With r²SCAN, we obtain for Sc2CrPd9 in P4/mmm a net magnetic moment of 0.26 μB/atom.

Calculations on Sr2HfTiSe6 in P4mm (external pressure of 1 GPa) with DFT-LDA yield a density of states within about 0.2 eV of the Fermi level of 0.191 states/eV per atom.

With SevenNet-0 (machine-learned potential), we obtain for CaSe2 in Pna21 a formation energy of -1.27 eV/atom.

Calculations on W3Ir2Ni in P4/mmm with PET-OMat-S (machine-learned potential) yield an elastic constant C44 of 186.7 GPa, a Poisson's ratio (Hill average) of 0.286, a longitudinal speed of sound in a polycrystal of 5.091 km/s, a transverse speed of sound in a polycrystal of 2.786 km/s and an elastic Debye temperature of 378.4 K.

With Stillinger-Weber (force field), we obtain for Cd6S2Se3Te in Cm a bulk modulus of 54 GPa.

With r²SCAN, we obtain for NbIr in P2/m a formation energy of -0.58 eV/atom.

With HSE, we obtain for Pb2SeTe in R-3m an energy relative to the Imma order of -13.59 meV/atom.

Calculations on Sn2SSe3 in Pmm2 with SOGGA (remark: doubtful: it includes the strain energy of another functional's geometry) yield a formation energy of -0.17 eV/atom.

With HISS, we obtain for C16H11ClO in P1 (uniaxially strained by +0.75% along [010]) a calculated band gap of 3.39 eV.

Calculations on Sn3SiS4Se4 in P2/m (+0.75% biaxial strain in the (100) plane) with rev-vdW-DF2 yield a volume of 23.9 Å³/atom.

Calculations on Co2SiGe in Cm with vdW-DF3-opt2 yield a density of states within about 0.2 eV of the Fermi level of 0.544 states/eV per atom.

With GGA-PBEsol, we obtain for Cu2AuGaSe4 in I-42m (-2% biaxial strain parallel to (100)) an energy relative to the unstrained cell of 1.520 meV/atom and a mean in-plane stress, positive in tension of -0.653 GPa.

With HSE12s, we obtain for SrIn in P63/mmc a calculated band gap of 0.00 eV.

With r2SCAN+SOC, we obtain for Fe3Al2Si in P-3m1 (-1% biaxial strain parallel to (0001)) a net magnetic moment of 0.17 μB/atom.

With r²SCAN, we obtain for Pd2PtC2 in C2 (-1.5% biaxial strain parallel to (010)) a density of states within about 0.2 eV of the Fermi level of 0.410 states/eV per atom, an energy relative to the unstrained cell of 2.948 meV/atom and a mean in-plane stress, positive in tension of -2.703 GPa.

Calculations on LaAu4Pb3 in P4/mmm with WC (remark: doubtful: it includes the strain energy of another functional's geometry) yield a formation energy of -0.11 eV/atom.

Calculations on Y4Hf3 in I4/mmm (+3% biaxial strain parallel to (001)) with PET-OMat-S (machine-learned potential) yield a volume of 28.1 Å³/atom.

With optB86b-vdW, we obtain for Sr3Pb2O7 in I4/mmm a calculated smallest direct gap of 0.984 eV.

Calculations on Ta8Ru3Cd in P4/mmm with r2SCAN+SOC yield a formation energy of -0.15 eV/atom.

Calculations on Y2Ga4AlBN8 in Amm2 with r²SCAN yield a volume of 11.6 Å³/atom.

Calculations on Zn2Cd2S2SeTe in Ama2 with LAK (remark: doubtful: it includes the strain energy of another functional's geometry) yield an energy relative to the C2 order of 18.69 meV/atom.

With r²SCAN, we obtain for NiAgGa4 in P4/mmm a density of states within about 0.2 eV of the Fermi level of 0.340 states/eV per atom.

Calculations on BaCdH4F8 in F222 (at the lattice parameters of SrCdH4F8) with HSE06+BSE yield a binding energy of the lowest direct exciton of 1.784 eV, an energy of the lowest bright exciton of 6.830 eV and a refractive index at 589 nm with excitons of 1.510.

Calculations on HgGaSbSe in R3m with r²SCAN yield a volume of 29.2 Å³/atom.